First-principles data

According to ωB97X-D3(BJ), the gas-phase protolysis HfH2F2 + H2 → HfH3F + HF has a length of the newly formed Hf–H bond in the first product of 1.85 Å, a MBO(Hf–H) for the new bond in the first product of 0.96, a charge on Hf in the first product from Hirshfeld population analysis of 0.81 e, a r(H–F) for the bond formed in the second product of 0.93 Å and a Mayer bond order (MBO) of the newly formed H–F bond in the second product of 0.97.